Calculated properties

HfTaTe4 in P2/m / rev-vdW-DF2 / average DOS within approximately ±0.2 eV of the Fermi level 0.529 states/eV per atom
AgO in P42/mmc, +1.5% biaxial strain in the (001) plane, other dimensions held / r²SCAN / average DOS within approximately ±0.2 eV of the Fermi level 0.434 states/eV per atom / mean Fermi velocity ⟨vF⟩ 3.609 10⁵ m/s / total energy per atom referenced to zero strain 3.980 meV atom⁻¹ / ⟨σ∥⟩ (tension positive) 3.183 GPa
V2Se3Te in P3m1 / LDA / average DOS within approximately ±0.2 eV of the Fermi level 0.852 states/eV per atom / near-EF spin polarization -0.25 % / highest spin magnetic moment among all atomic sites 0.216 μB
S4VW in P-6m2 / LDA (VWN) / average DOS within approximately ±0.2 eV of the Fermi level 0.504 states/eV per atom / highest spin magnetic moment among all atomic sites 0.000 μB
HfTa2ZrSi4 in Pmm2, +2% biaxial strain in the (001) plane / GGA-PBE / average DOS within approximately ±0.2 eV of the Fermi level 0.437 states/eV per atom / ⟨σ∥⟩ (tension positive) 4.174 GPa
AgClInP in P-6m2 / WC / average DOS within approximately ±0.2 eV of the Fermi level 0.548 states/eV per atom / mean Fermi velocity ⟨vF⟩ 5.090 10⁵ m/s
TaMoS2Te2 in P-6m2 / revTPSS / average DOS within approximately ±0.2 eV of the Fermi level 0.575 states/eV per atom
GeSi3Ti4 in P2/m, +1% biaxial strain in the (100) plane / PBEsol+SOC / average DOS within approximately ±0.2 eV of the Fermi level 0.531 states/eV per atom
NbOSe, 2D sheet / r²SCAN / average DOS within approximately ±0.2 eV of the Fermi level 1.176 states/eV per atom
HfTiC2 in R-3m / GGA-PBE / average DOS within approximately ±0.2 eV of the Fermi level 0.147 states/eV per atom
MnCoPdNi in Pmm2, +2.25% biaxial strain in the (100) plane / GGA-PBEsol / average DOS within approximately ±0.2 eV of the Fermi level 0.801 states/eV per atom / mean Fermi velocity ⟨vF⟩ 2.909 10⁵ m/s / near-EF spin polarization -43.33 % / highest spin magnetic moment among all atomic sites 3.306 μB / total energy per atom referenced to zero strain 14.27 meV atom⁻¹ / ⟨σ∥⟩ (tension positive) 8.040 GPa
CoPtRuSi6 in P3m1 / GGA-PBE / average DOS within approximately ±0.2 eV of the Fermi level 0.354 states/eV per atom
SiTa in P63/mmc / GGA-PBEsol / average DOS within approximately ±0.2 eV of the Fermi level 0.455 states/eV per atom / mean Fermi velocity ⟨vF⟩ 5.487 10⁵ m/s
Al2Mo3Nb3 in Pmm2 / revPBE / average DOS within approximately ±0.2 eV of the Fermi level 0.929 states/eV per atom
Hg2La in P6/mmm / r2SCAN+D4 / average DOS within approximately ±0.2 eV of the Fermi level 0.712 states/eV per atom / mean Fermi velocity ⟨vF⟩ 5.328 10⁵ m/s
C2HfZr in P4/mmm, -1.2% uniaxial strain along [001] / PW91 / average DOS within approximately ±0.2 eV of the Fermi level 0.139 states/eV per atom
copper(II) telluride, 2D sheet, +4.5% biaxial strain in its plane / GGA-PBEsol / average DOS within approximately ±0.2 eV of the Fermi level 0.400 states/eV per atom / total energy per atom referenced to zero strain 24.05 meV atom⁻¹ / average in-plane stress (tensile positive) 2.608 N/m
CoFe2Ni in Pmmm / GGA-PBEsol / average DOS within approximately ±0.2 eV of the Fermi level 1.069 states/eV per atom / mean Fermi velocity ⟨vF⟩ 2.868 10⁵ m/s / near-EF spin polarization -40.47 % / highest spin magnetic moment among all atomic sites 2.484 μB
As2CoMnSb2 in Pm, at 16 GPa / r²SCAN / average DOS within approximately ±0.2 eV of the Fermi level 0.423 states/eV per atom / near-EF spin polarization -51.74 % / highest spin magnetic moment among all atomic sites 2.014 μB
Hf2MoN4Ti in R3m / GGA-PBE / average DOS within approximately ±0.2 eV of the Fermi level 0.468 states/eV per atom
CoNbRhRu in Pmmm, +4.5% biaxial strain in the (001) plane / LDA / average DOS within approximately ±0.2 eV of the Fermi level 1.036 states/eV per atom / mean Fermi velocity ⟨vF⟩ 3.539 10⁵ m/s
AgCu2Pt in C2/m / GGA-PBE / average DOS within approximately ±0.2 eV of the Fermi level 0.363 states/eV per atom / mean Fermi velocity ⟨vF⟩ 7.185 10⁵ m/s
Pd3V in I4/mmm / GGA-PBEsol / average DOS within approximately ±0.2 eV of the Fermi level 0.990 states/eV per atom / near-EF spin polarization 66.86 % / highest spin magnetic moment among all atomic sites 0.971 μB
CNTSe in I-4, +0.5% biaxial strain in the (110) plane / GGA-PBEsol / average DOS within approximately ±0.2 eV of the Fermi level 0.713 states/eV per atom / total energy per atom referenced to zero strain 0.283 meV atom⁻¹ / ⟨σ∥⟩ (tension positive) 0.419 GPa
O6SrTi2Zr in P4/mmm / r²SCAN / average DOS within approximately ±0.2 eV of the Fermi level 0.486 states/eV per atom
C15 CaNi2 in Fd-3m, +2.4% biaxial strain in the (001) plane / LDA / average DOS within approximately ±0.2 eV of the Fermi level 0.936 states/eV per atom / total energy per atom referenced to zero strain 7.742 meV atom⁻¹ / ⟨σ∥⟩ (tension positive) 3.534 GPa
N4Ti3Zr in Cmmm / LDA / average DOS within approximately ±0.2 eV of the Fermi level 0.419 states/eV per atom
Fe2O6PbSn in P4/mmm, at 1.5 GPa / GGA-PBE / average DOS within approximately ±0.2 eV of the Fermi level 0.347 states/eV per atom / near-EF spin polarization 5.96 % / highest spin magnetic moment among all atomic sites 2.958 μB
purple plague (AuAl2) in Fm-3m / r²SCAN / average DOS within approximately ±0.2 eV of the Fermi level 0.293 states/eV per atom / mean Fermi velocity ⟨vF⟩ 11.24 10⁵ m/s / Voigt–Reuss–Hill shear modulus 45.53 GPa / aggregate Young's modulus Y (VRH) 121.2 GPa / C11 162.1 GPa / C12 98.24 GPa
L12 Co3Ta, -0.75% biaxial strain in the (110) plane / r2SCAN+rVV10 / average DOS within approximately ±0.2 eV of the Fermi level 0.690 states/eV per atom / mean Fermi velocity ⟨vF⟩ 3.089 10⁵ m/s
AgGaInPt in F-43m / revPBE+SOC (remark: doubtful) / average DOS within approximately ±0.2 eV of the Fermi level 0.291 states/eV per atom
manganese(II) telluride in P63/mmc, +1% biaxial strain in the (11-20) plane / GGA-PBE (remark: doubtful) / average DOS within approximately ±0.2 eV of the Fermi level 0.305 states/eV per atom